Computed values

Formula  System  Functional  Remark  Result
amorphous In-Zn-O with In:Zn = 1:3  O atom (bonded to 2 In and 2 Zn; 2.64 Å from the defect) at an O vacancy (charge +2; the missing O was bonded to 1 In and 4 Zn; nearest metals Zn at 2.0 Å, Zn at 2.0 Å, In at 2.3 Å, Zn at 2.8 Å and Zn at 2.9 Å)  LAK on r²SCAN geometries  such values missed their lab check; a learned potential made the glass; the sign means little, as η is near 1  quadrupole coupling C_Q of ¹⁷O 2.70 MHz
amorphous In-Ga-O with In:Ga = 1:1  O atom (bonded to 1 In and 2 Ga; 3.03 Å from the defect) at an O vacancy holding one H (charge +1; as H on metal; the missing O was bonded to 3 In and 1 Ga; nearest metals Ga at 1.8 Å, In at 2.3 Å, In at 2.4 Å, Ga at 3.2 Å and In at 3.3 Å)  LAK on r²SCAN geometries  such values missed their lab check; a learned potential made the glass  quadrupole coupling C_Q of ¹⁷O 5.46 MHz
amorphous In-Zn-O with In:Zn = 5:1  O atom (bonded to 3 In; 3.63 Å from the defect) at an O vacancy (charge 0; the missing O was bonded to 3 In and 1 Zn; nearest metals In at 1.8 Å, Zn at 2.4 Å, In at 2.6 Å, In at 2.7 Å and In at 3.0 Å)  LAK on r²SCAN geometries  such values missed their lab check; a learned potential made the glass; it may ionize in a larger cell  quadrupole coupling C_Q of ¹⁷O 4.57 MHz
reduced-density amorphous InGaZnO4 (ρ = 5.53 g cm⁻³)  O atom (bonded to 1 In, 1 Ga and 2 Zn; 3.74 Å from the defect) at interstitial H (charge -1; as H on metal; nearest metals Zn at 1.7 Å, Ga at 1.8 Å, Zn at 2.2 Å, Ga at 2.9 Å and Ga at 3.1 Å)  r²SCAN  such values missed their lab check; a learned potential made the glass; usually not the lowest form at this charge  quadrupole coupling C_Q of ¹⁷O 2.32 MHz; field-gradient asymmetry η 0.47
amorphous In-Ga-O with In:Ga = 1:5  O atom (bonded to 3 Ga; 3.81 Å from the defect) at an O vacancy holding two H (charge +2; as one H on metal and a hydroxyl; the missing O was bonded to 1 In and 3 Ga; nearest metals Ga at 1.9 Å, Ga at 2.2 Å, Ga at 2.3 Å, In at 2.5 Å and Ga at 3.6 Å)  LAK on r²SCAN geometries  such values missed their lab check; a learned potential made the glass  quadrupole coupling C_Q of ¹⁷O 4.86 MHz
non-crystalline In–Ga–Zn oxide with [In]:[Ga]:[Zn] = 5:1:6  O atom (bonded to 2 In and 2 Zn; 3.77 Å from the defect) at interstitial H (charge -1; as a hydroxyl; nearest metals Zn at 2.3 Å, Zn at 2.3 Å, Zn at 2.5 Å, In at 2.6 Å and Ga at 2.7 Å)  r²SCAN  such values missed their lab check; a learned potential made the glass; it may ionize in a larger cell; metals trap two of the electrons, and in HSE06 such forms are almost never as stable as charge +1; includes a lasting rearrangement of the glass; the sign means little, as η is near 1  quadrupole coupling C_Q of ¹⁷O 0.92 MHz; field-gradient asymmetry η 0.99
amorphous In-Ga-Zn oxide (In:Ga:Zn = 4:2:3)  O atom (bonded to 1 In, 1 Ga and 1 Zn; 3.32 Å from the defect) at an O vacancy holding one H (charge -1; as H on metal; the missing O was bonded to 2 In and 1 Ga; nearest metals Ga at 1.7 Å, In at 2.1 Å, Zn at 2.7 Å, In at 3.4 Å and Zn at 3.5 Å)  r²SCAN  such values missed their lab check; a learned potential made the glass; it may ionize in a larger cell; metals trap two of the electrons, and in HSE06 such forms are almost never as stable as charge +1; includes a lasting rearrangement of the glass  quadrupole coupling C_Q of ¹⁷O 6.51 MHz; field-gradient asymmetry η 0.15
non-crystalline In–Ga–Zn oxide with [In]:[Ga]:[Zn] = 2:1:2  O atom (bonded to 2 In and 1 Zn; 3.37 Å from the defect) at an O vacancy (charge 0; the missing O was bonded to 3 In; nearest metals In at 1.8 Å, In at 1.9 Å, In at 2.5 Å, In at 3.2 Å and Zn at 3.5 Å)  LAK on r²SCAN geometries  such values missed their lab check; a learned potential made the glass  quadrupole coupling C_Q of ¹⁷O -2.88 MHz
non-crystalline In–Ga–Zn oxide with [In]:[Ga]:[Zn] = 1:2:1  O atom (bonded to 3 In and 1 Zn; 2.92 Å from the defect) at an O vacancy holding one H (charge -1; as H on metal; the missing O was bonded to 1 In, 2 Ga and 1 Zn; nearest metals Ga at 1.8 Å, In at 2.0 Å, In at 2.2 Å, Zn at 2.5 Å and In at 3.2 Å)  HSE06 on r²SCAN geometries  such values missed their lab check; a learned potential made the glass; the structure isn't a minimum in HSE06; metals trap two of the electrons, and in HSE06 such forms are almost never as stable as charge +1  quadrupole coupling C_Q of ¹⁷O -3.73 MHz
amorphous In-Ga-Zn oxide (In:Ga:Zn = 5:1:3)  O atom (bonded to 3 In and 1 Zn; 3.77 Å from the defect) at an O vacancy holding one H (charge -1; as H on metal; the missing O was bonded to 1 Ga and 2 Zn; nearest metals In at 1.6 Å, In at 1.8 Å, Zn at 1.9 Å, Zn at 3.5 Å and In at 3.6 Å)  LAK on r²SCAN geometries  such values missed their lab check; a learned potential made the glass; it may ionize in a larger cell; metals trap two of the electrons, and in HSE06 such forms are almost never as stable as charge +1  quadrupole coupling C_Q of ¹⁷O 1.12 MHz
amorphous In-Zn-O with In:Zn = 1:5  O atom (bonded to 1 In and 3 Zn; 3.65 Å from the defect) at interstitial H (charge +1; as a hydroxyl; nearest metals Zn at 2.4 Å, Zn at 2.5 Å, Zn at 2.5 Å, Zn at 2.6 Å and Zn at 2.7 Å)  HSE06 on r²SCAN geometries  such values missed their lab check; a learned potential made the glass; includes a lasting rearrangement of the glass  quadrupole coupling C_Q of ¹⁷O -2.58 MHz
amorphous Ga-Zn-O with Ga:Zn = 1:1  O atom (bonded to 1 Ga and 3 Zn; to 4 Zn without the defect; 2.68 Å from the defect) at an O vacancy holding one H (charge -1; as H on metal; the missing O was bonded to 1 Ga and 3 Zn; nearest metals Ga at 1.5 Å, Zn at 1.7 Å, Zn at 1.8 Å, Zn at 2.0 Å and Ga at 3.3 Å)  LAK on r²SCAN geometries  such values missed their lab check; a learned potential made the glass; metals trap two of the electrons, and in HSE06 such forms are almost never as stable as charge +1  quadrupole coupling C_Q of ¹⁷O 1.65 MHz
non-crystalline In–Ga–Zn oxide with [In]:[Ga]:[Zn] = 2:1:1  O atom (bonded to 3 In at 2.00 to 2.07 Å), defect-free quenched configuration #1  LAK on r²SCAN geometries  such values missed their lab check; a learned potential made the glass  quadrupole coupling C_Q of ¹⁷O 4.60 MHz
amorphous In-Ga-Zn oxide (In:Ga:Zn = 2:3:1)  O atom (bonded to 2 In and 2 Ga at 1.85 to 2.28 Å), defect-free, quenched sample 2  HSE06 on r²SCAN geometries  such values missed their lab check; a learned potential made the glass; the sign means little, as η is near 1  quadrupole coupling C_Q of ¹⁷O 2.34 MHz
amorphous In-Ga-Zn oxide (In:Ga:Zn = 10:1:1)  O atom (bonded to 3 In; 3.89 Å from the defect) at interstitial H (charge -1; as a hydroxyl; nearest metals Zn at 2.5 Å, In at 2.6 Å, In at 2.7 Å, In at 3.4 Å and In at 3.6 Å)  LAK on r²SCAN geometries  such values missed their lab check; a learned potential made the glass; it may ionize in a larger cell; metals trap two of the electrons, and in HSE06 such forms are almost never as stable as charge +1; includes a lasting rearrangement of the glass  quadrupole coupling C_Q of ¹⁷O 5.06 MHz
non-crystalline In–Ga–Zn oxide with [In]:[Ga]:[Zn] = 1:3:6  O atom (bonded to 1 In and 2 Zn; 3.23 Å from the defect) at an O vacancy (charge 0; the missing O was bonded to 2 Ga and 1 Zn; nearest metals Ga at 1.3 Å, Ga at 1.3 Å, Zn at 3.0 Å, Zn at 3.0 Å and Zn at 3.5 Å)  r²SCAN  such values missed their lab check; a learned potential made the glass; includes a lasting rearrangement of the glass  quadrupole coupling C_Q of ¹⁷O 4.86 MHz; field-gradient asymmetry η 0.63